DFT results

Crystal & Symmetry & Case & Theory & Remark & Result \\
\hline
Rh2Si & Pnma & defect pair of C at an interstitial site and a Rh vacancy, Rh vacancy at Wyckoff 4c, nearest Si neighbor at 2.39 Å & r2SCAN meta-GGA & not checked against measurements & E_f − E_f,min for C sites, Rh-rich limit bounded by zero native defect formation energy 3.33 eV; E_f − E_f,min for C sites, Si-rich limit bounded by zero native defect formation energy 0.35 eV; relative formation energy of C (most stable site = 0) at chemical potentials midway between the two limits 1.24 eV \\
Zr3Al & Pm-3m & interstitial C next to a vacancy of Al & r2SCAN meta-GGA & not checked against measurements; probably only metastable against splitting into two defects & E_f − E_f,min for C sites, Zr-rich limit bounded by zero native defect formation energy 2.49 eV; E_f − E_f,min for C sites, Al-rich limit bounded by zero native defect formation energy 3.78 eV; relative formation energy of C (most stable site = 0) at chemical potentials midway between the two limits 3.14 eV \\